Simulation summary

We ran DFT-r2SCAN on a dilute Cl solute in Zr5NbC5 [C2/m] and found that its C-site substitutional solution enthalpy of Cl is -1.37 eV, its heat of solution of chlorine on the carbon sublattice at the solubility limit is 1.64 eV and its volume change per Cl atom substituting for C is 12.1 Å³.
We ran DFT-r2SCAN on chlorine dissolved at low concentration in TaNb2C3 [C2/m] and found that its C-site substitutional solution enthalpy of Cl is 2.04 eV, its heat of solution of chlorine on the carbon sublattice at the solubility limit is 3.77 eV and its volume change per Cl atom substituting for C is 12.3 Å³.
We ran DFT-r2SCAN on chlorine dissolved at low concentration in hexagonal WC and found that its C-site substitutional solution enthalpy of Cl is 2.87 eV, its heat of solution of chlorine on the carbon sublattice at the solubility limit is 4.26 eV and its volume change per Cl atom substituting for C is 7.4 Å³.
When a dilute Cl solute in Zr4GaC2 [Cmcm] is calculated with DFT-r2SCAN, the C-site substitutional solution enthalpy of Cl is -1.98 eV, the heat of solution of chlorine on the carbon sublattice at the solubility limit is 1.17 eV and the volume change per Cl atom substituting for C is 9.6 Å³.